Simulation summary

compound & symmetry & functional & result \\
\hline
triclinic MgFe$_{4}$P$_{4}$O$_{16}$ & P$\bar{1}$ & r²SCAN+U & Mg-site V$_{zz}$ -1.53 ×10²¹ V/m²; EFG asymmetry parameter η at the Mg site 0.50; Mg quadrupolar coupling constant C$_{Q}$ (absolute value) 7.35 MHz; Mg NQR frequency ν$_{NQR}$ (highest line) 2.11 MHz \\
orthorhombic Ga$_{2}$InMg & Pmmn & r2SCAN & σ$_{abs}$/V for a small spherical nanoparticle in water at λ = 400–700 nm 4.0 μm²/μm³; σ$_{abs}$/V for a small spherical nanoparticle in water at λ = 700–1350 nm 1.3 μm²/μm³ \\